Calculated properties

formula; symmetry; system; theory; result
orthorhombic Sn2OFBr; Cmme; -; DFT (LDA); mean electron mass 0.34 m_e
trigonal Rh2Co(10-10); P-3m1; 6.8 Å slab; r²SCAN+rVV10; surface energy 2.78 J/m2